DFT results

With r²SCAN, we obtain for RuPdCu [R-3m] a calculated density of 11.14 g/cm^3, an E_hull (compound itself excluded from the hull) of 114 meV/atom, a cohesive energy per atom of 4.73 eV/atom and a density of states at the Fermi energy of 0.62 per eV per atom.
With r²SCAN, we obtain for a (001)-oriented surface of TlV3O6 [P21/m] (remark: on (001), next to Tl) an EFS(H2 dissociation, adjacent fragments, r²SCAN) of 1.79 eV.
With HSE06, we obtain for ordered In1.5Ga0.5O3 [R-3] a calculated direct band gap of 3.08 eV and a calculated fundamental gap including spin–orbit effects of 3.00 eV.
Calculations on TaNi5PdTe2 [C2/m] with r²SCAN yield a compression modulus of 104 GPa.
Calculations on HfZrO4 [P21] with DD-RSH-CAM with spin-orbit coupling yield a calculated lowest direct band-to-band transition energy minus band gap in DD-RSH-CAM of 0.17 eV.
With r²SCAN, we obtain for the (001) surface of Ti4NiAg5 [P4/mmm] a surface energy per unit area of 0.96 J/m^2.
Calculations on YMn3SnB [P6/mmm] with r²SCAN yield a calculated density of 6.78 g/cm^3, an E_hull (compound itself excluded from the hull) of 166 meV/atom, a cohesive energy per atom of 4.14 eV/atom and a density of states at the Fermi energy of 0.50 per eV per atom.
With r²SCAN, we obtain for Ni4Pt4Cu6Sb5 [I-4] a net magnetization of 0.00 μB per atom.
With r²SCAN+rVV10, we obtain for CsAg2VSe4 [Ama2] an enthalpy of formation of -0.72 eV/atom.
With r²SCAN+rVV10, we obtain for Rb2NaRuBr6 [P21/c] a Wulff-averaged surface energy of 0.29 J/m^2, a proportion of the equilibrium particle surface occupied by the dominant facet type of 20 %, a degree of flatness of the equilibrium particle shape of 1, a particle elongation (Gibbs–Wulff construction) of 1.02, an equilibrium morphology sphericity of 0.95 and an energy of formation for a particle 5 nanometres in size of -1.243 eV/atom.
Calculations on CaSc2Se4 [R-3m] with r²SCAN+rVV10 yield a modulus of rigidity of 23 GPa and an E-modulus of 57 GPa.
With G₀W₀@r²SCAN, before the exciton, we obtain for CsGaS2-mC16 a calculated Eg (G0W0, no excitonic correction) of 5.13 eV.